Calculations on In2GaN3 (Cm) (+1.2% uniaxial strain along [001]) with GFN1-xTB (tight binding) yield a volume per atom of 15.7 A^3/atom.

Calculations on Ca4SnPbO8 (P2/m) (-2% biaxial strain in the (100) plane) with GGA-PBE yield an electron band mass of 0.43 m₀.

With HSE03, we obtain for a two-dimensional (2D) nanosheet of Pt1 Sn1 Te4 (+2.4% biaxial strain in its plane) a CBM depth below vacuum of 4.93 eV.

Calculations on C14 HfAl2 (P63/mmc) (+1% biaxial strain in the (0001) plane) with MACE-MPA-0 (machine-learned potential) yield a ΔE vs. the undeformed cell of 3.037 meV atom⁻¹ and a mean in-plane stress (negative in compression) of 2.751 GPa.

Calculations on tetragonal Co1 Ga3 (P42/mnm) (-0.5% uniaxial strain along [001]) with GGA-PBEsol yield a mean lateral strain ε_lat of 0.132 %.

Calculations on tetragonal Ca2 Ge2 Mn1 O8 (P4bm) with r2SCAN meta-GGA yield a computed band gap on the k-point mesh, which may exceed the true gap (0 if below 0.1 eV) of 1.78 eV.

Calculations on 2H-SiC (P63mc) with GGA-PBE yield a shear modulus (VRH average) of 182.9 GPa, a Young's modulus E in the Hill approximation of 427.4 GPa, a structural energy difference relative to the R-3m form of -321.3 meV atom⁻¹, a Voigt-Reuss-Hill Poisson ratio ν_VRH of 0.168 and a hardness (Vickers, empirical estimate) of 27.62 GPa. When SiC (6H, P63mc) is measured, the Poisson's ratio is 0.17. When SiC (phase not stated) is measured, the shear modulus is 179 GPa (ceramic, 293 K, sintered), the Young's modulus is 440 GPa (ceramic, highly dense) and the Knoop hardness is 2500 kgf/mm² (100 g load, average).

Calculations on monoclinic ordered Mg0.75Cd0.25O (Cm) (at 4 GPa) with SevenNet-l3i5 (machine-learned potential) yield a volume per atom of 12.3 A^3/atom.

Calculations on tetragonal Br2 O2 Sr1 Zr1 (P4mm) with PBE+D3(BJ) (remark: without LO-TO splitting) yield a top zone-centre optical mode of 521 cm⁻¹.

Calculations on monoclinic Al1 In5 N6 (Cm) with PET-MAD-S 1.6 (machine-learned potential) yield a ΔHf of -0.34 eV atom⁻¹.

With HSE06 hybrid DFT, we obtain for orthorhombic ordered Si0.5Ge0.5 (Pmna) a computed E_gap of 1.03 eV. In the lab, Si0.5Ge0.5 (alloy, amorphous) shows an optical gap of 1.43 eV (film, hydrogenated a-Si,Ge:H, about 50 at.% Ge, magnetron sputtered, Tauc plot).

Calculations on MoReS2Se2 (P-6m2) with PBE+D3(BJ) yield a volume per atom of 18.0 A^3/atom.

Calculations on rhombohedral Li2 Nb1 O6 Sb1 (R-3) with GGA-PBEsol yield a ΔHf of -2.17 eV atom⁻¹.

Calculations on FeCoPt2B4 (Pm) with MACE-MPA-0 (machine-learned potential) (remark: doubtful: it relaxed to a cell whose proportions differ from the given one's by over 8%) yield a volume per atom of 9.8 A^3/atom.

With GGA-PBE, we obtain for β-tin Si (I41/amd) a frequency of the lowest Γ-point optical mode (negative values denote imaginary frequencies) of 139.6 cm⁻¹.

Calculations on hexagonal Ag1 Na2 O4 Sb1 (P-6m2) with revPBE yield an electronic DOS in a window of about ±0.2 eV centered on the Fermi energy of 0.253 states/eV per atom.

With GGA-PBEsol, we obtain for tetragonal C2 Mo1 Si1 (P-4m2) a ΔHf of 0.41 eV atom⁻¹.

Calculations on Pb3ZrTi2O9 (Pmm2) (+1% biaxial strain in the (001) plane) with GGA-PBEsol yield a volume per atom of 13.3 A^3/atom.

With rSCAN, we obtain for beta-dipotassium carbonate (remark: doubtful: it includes the strain energy of another functional's geometry) a structural energy difference relative to the P63/mmc form of -12.97 meV atom⁻¹.

With DFT-LDA, we obtain for BaMg4Si3 (P4/mmm) a computed E_gap of 0.00 eV.

With PBE0@PBE, we obtain for 2H-tungsten diselenide (+2.4% biaxial strain in the (0001) plane, other dimensions held) a computed E_gap of 1.93 eV. As measured, WSe2 (P63/mmc) has a band gap of 1.2 eV (n-type).

Calculations on hexagonal Br1 Ni2 P1 (P-6m2) with r2SCAN meta-GGA yield an electronic DOS in a window of about ±0.2 eV centered on the Fermi energy of 0.897 states/eV per atom and a mean Fermi speed of 2.672 10⁵ m/s.

Calculations on trigonal S1 Se3 Te2 Zn6 (P3m1) with PET-OMat-S (machine-learned potential) (remark: without LO-TO splitting) yield a top zone-centre optical mode of 297 cm⁻¹.

With GGA-PBEsol, we obtain for tetragonal scandium niobate (ScNbO4) (P-4m2) a mh* (harmonic average over directions) of 1.263 m₀.